Simulation summary

[r²SCAN+rVV10] C₁₂H₁₆O₆ (P1̄): hole mass (along a) = 2.2 m_e, hole mass (at 20° from [01−1]) = 43 m_e
[r²SCAN+rVV10] InBiNa₂Cl₆ (R3): hole mass (in the ab plane) = 5.2 m_e, hole mass (along c) = 5.2 m_e
[r²SCAN+U] K2NaCo2F7 (C2): hole mass (along b) = 17 m_e, hole mass (along c) = 21 m_e
[r²SCAN] PtCuAgF₆ (P4₂nm): hole mass (in the ab plane) = 7.7 m_e, hole mass (along c) = 37 m_e
[r²SCAN] VPaTlO₅ (C2/c): hole mass (at 12° from a) = 2.5 m_e, hole mass (at 12° from the normal to the ab plane) = 5.9 m_e, hole mass (along b) = 6.0 m_e
[r²SCAN+rVV10] C₁₅H₆BrNO₃ (P1̄): hole mass (at 6° from a) = 1.3 m_e, hole mass (at 12° from the normal to the ac plane) = 4.4 m_e, hole mass (at 8° from the normal to the ab plane) = 9.1 m_e
[r²SCAN] Sr₂TlSbO₆ (P2₁/c): hole mass (along b) = 3.1 m_e, hole mass (at 6° from c) = 3.2 m_e, hole mass (at 6° from the normal to the bc plane) = 4.3 m_e
[r²SCAN+U] CrMgP₂O₇ (P2₁/c): hole mass (along [101]) = 7.6 m_e, hole mass (along b) = 35 m_e
[r²SCAN+U] TiCrCa₂O₆ (P2₁/c): hole mass (along b) = 3.2 m_e, hole mass (at 2° from a) = 3.4 m_e, hole mass (at 2° from the normal to the ab plane) = 37 m_e
[r²SCAN+rVV10] TiFrTe₂ (C2/c): hole mass (at 2° from c) = 3.4 m_e, hole mass (at 2° from the normal to the bc plane) = 10 m_e
[r²SCAN+rVV10] YCmSe₃ (Cmcm): hole mass (along c) = 0.28 m_e, hole mass (along b) = 1.3 m_e, hole mass (along a) = 1.4 m_e
[r²SCAN] Ir₂VTaGe₂ (Pm): hole mass (at 2° from the normal to the ab plane) = 0.85 m_e, hole mass (across that direction) = 0.80 m_e
[r²SCAN+U] Mn₂O₅P (C2/c): hole mass (along [10−1]) = 5.3 m_e, hole mass (along b) = 36 m_e
[r²SCAN+U] double perovskite RuNiY₂O₆: hole mass (along b) = 1.6 m_e, hole mass (at 13° from the normal to the ab plane) = 3.9 m_e, hole mass (at 13° from a) = 9.0 m_e
[r²SCAN] Hf₂P₂O₁₂Se (Cc): hole mass (along c) = 2.6 m_e, hole mass (along b) = 19 m_e
[r²SCAN+rVV10] seleninyl fluoride (SeOF₂) (Pca2₁): hole mass (along a) = 1.3 m_e, hole mass (along c) = 1.5 m_e, hole mass (along b) = 12 m_e